Si-terminated bare CoSi$_2$(111) surface (outermost trilayer Si-Co-Si), intact adsorbed Zr(NEtMe)4, surface coverage 0.91 nm⁻²
functional: r²SCAN on r²SCAN+rVV10 geometries
WF after adsorption: 3.22 eV

an isolated pair of neutral Cd and Sb atoms, lowest electronic state found, spin-unrestricted
functional: scalar-relativistic ωB97M-V
remark: unlike r2SCAN's
2M_S at R = 0.35 Å: 1

the gas-phase dissociative electron attachment e⁻ + CH2FCN → CH2FC⁻ (as loosely held pieces) + N, parent molecule: fluoroacetonitrile
functional: CCSD(T)//ωB97X-D3(BJ)
remark: not checked against measurements
thermochemical threshold at 0 K: 4.21 eV

beta-Si3N4 (space group P63/m), C on Si's site next to P on Si's site, charge 0, C1 symmetry
functional: RPBE at r²SCAN's lattice
shortest P–N bond length at the defect: 1.551 angstrom
interatomic distance d_C–N from the defect C, averaged over 3 adjacent N atoms: 1.451 angstrom

Br-loss channel forming GaHBr⁻ in DEA to gaseous GaHBr$_2$
functional: ωB97M-V//ωB97X-D3(BJ)
remark: not checked against measurements
thermochemical threshold at 0 K: 1.55 eV

monoclinic hafnia, O$_{\mathrm{i}}$ defect, q = 0, 3-coordinate O site, point group C1
functional: PBEsol at r²SCAN's lattice
O–O bond length at the defect: 1.477 angstrom

NH$_3$ attack on a Si(GeH$_3$)(OH)$_2$-GeH$_3$ cluster representing SiGe with Si–Ge bond rupture in aqueous medium, plus 3 explicit H2O, etchant conc. 1 M, proceeding associatively
functional: LC-ωPBE-D3(BJ)/SMD//B3LYP-D4
remark: this method missed its lab check; the change with temperature is unreliable; ωB97M-V's barriers for Ge and SiGe are far above those from measured etch rates
lg(k/s⁻¹) per bond from Eyring theory at 80 °C and c(etchant) = 1 mol/L: -1.7

bare Cu(111) slab, Hf(NO3)4 adsorbed on a full inhibitor layer of butanethiol (bound by BuSH → C4H9S* + ½ H2; 6.1 per nm²), less one molecule per cell,, A = 1.48 nm², P = 10 Pa
functional: transition-state theory on r²SCAN+rVV10
remark: not checked against measurements; the adsorbed precursor is ionized, so this holds only at about one per cell; with estimated vibrations
log10 of the equilibrium fractional coverage by the intact molecule at 250 °C, ignoring reactions: -5.3

Bi in place of Ba at the 180° domain wall on (100) in tetragonal BaTiO3, with a and b clamped to SrTiO3, charge +1, defect at (0, 0, 0) of the non-polar parent's cell, one defect per 65 Å² of wall
functional: PBEsol on r²SCAN+rVV10 geometries
remark: not checked against measurements; the defect partly reverses its neighbours; uncorrected for its images' field, which can attract the wall
E$_b$ to the domain wall (positive if attractive): 0.001 eV
absolute energy difference between the two domains: 0.000 eV

cristobalite-like germanium diselenide (space group I$\bar{4}$2d), Sb$_{\mathrm{Se}}$ defect
functional: r²SCAN+rVV10 with HSE06 band edges
remark: this method missed its lab check
transition level ε(+/0) measured from the VBM: 0.76 eV
transition level ε(+/0) measured down from the CBM: 1.61 eV
transition level ε(0/-) measured from the VBM: 1.59 eV
transition level ε(0/-) measured down from the CBM: 0.78 eV

SiH2(NHtBu)2 adsorbed on amorphous InGaZnO4 with 6.9 OH per nm², molecular adsorbate, areal density 0.43 nm⁻²
functional: HSE06-D3//r²SCAN+rVV10
remark: not checked against measurements; one small patch, and a learned potential made the glass; the surface is metastable, as it has a lower form; a bond of the surface opens
binding energy to the surface (negative if bound): -1.68 eV

TMS-functionalized α-cristobalite SiO$_2$(101) with 2.4 O-TMS and 2.4 OH per nm², intact adsorbed EtOH, surface coverage 0.61 nm⁻²
functional: r²SCAN on r²SCAN+rVV10 geometries
remark: one of several forms of this termination
ΔE$_{vac}$ relative to the adsorbate-free surface: -0.08 eV

wurtzite Al$_{0.75}$Sc$_{0.25}$N with 16.7% La on the cation sublattice, (0001) thin film under 0% biaxial strain, one quasirandom Al$_{28}$Sc$_{12}$La$_8$N$_{48}$ supercell
functional: LDA
remark: not checked against measurements
κ$_⊥$ (static, perpendicular to c, fixed strain): 13.31
ε$_{33}$^S (static): 16.69

Pt_6 cluster on monolayer WS$_2$, non-reacted adsorption configuration
functional: r²SCAN+rVV10
remark: this method missed its lab check
energy of the heaped or upright form less the flat-lying form: -1.50 eV

gas-phase dissociation SiMe2(vinyl) → SiMe(vinyl) + CH3
functional: B2GP-PLYP-D3(BJ)//ωB97X-D3(BJ)
remark: not checked against measurements
bond strength (BDE, 0 K): 2.60 eV

Rh adatom on a free-standing 1H-TaS$_2$ monolayer containing a single top-layer S vacancy, in its adsorbed configuration, reached from the upper face
functional: rev-vdW-DF2
remark: the same calculation in r2SCAN+rVV10 missed its lab check
height above the mid-plane of the sheet: 1.58 angstrom